DFT results

Formula  Space group  Method  Remark  Net magnetic moment [μB per atom]
Ag2CeK2S4  No. 12  r2SCAN+rVV10  -  0.0
InNaO6Si2 clinopyroxene  -  HSE06  -  0.0
Ba2Ga3Sn  Fmmm  r2SCAN  -  0.0
Cu3KSe4Ti  No. 215  HSE06  -  0.0
InO3Sc  No. 194  r2SCAN  -  0.0
wurtsalt ZnZrN2  P3m1  r2SCAN  -  0.0
Hf4N3  No. 160  r2SCAN  -  0.1
NiPt2  No. 62  r2SCAN  -  0.5
La6O12W  No. 148  r2SCAN  -  0.0
joséite-B (Bi4STe2)  -  LDA  -  0.0
ordered Hg0.5Zn0.5Te0.5Se0.5  No. 160  HSE06+D3  -  0.0
BaSrMgTeO6  P4/nmm  HSE06  -  0.0
Ca2Ga7Ge  No. 115  r2SCAN  -  0.0
N3SrW  No. 1  HSE06+D3  -  0.0
double perovskite Ba2NbO6Tm  -  r2SCAN  4f moments left out  0.0
BiLi5S4  No. 71  r2SCAN+D4  -  0.0
BaBiRh  No. 12  r2SCAN  -  0.0
LiS2Y  No. 166  r2SCAN  -  0.0
Nd6RuO12  R-3  r2SCAN  4f moments left out; the magnetic order is undecided  0.1
BeCd3Se4  No. 121  HSE06  -  0.0
ordered Sn0.5Ge0.5O2  No. 14  HSE06  -  0.0
CoGa2Sm  No. 65  r2SCAN  4f moments left out  0.0
Ga2C4As2N2H16Se7  No. 15  r2SCAN+rVV10  -  0.0
Sm-type Y  R-3m  rev-vdW-DF2  -  0.0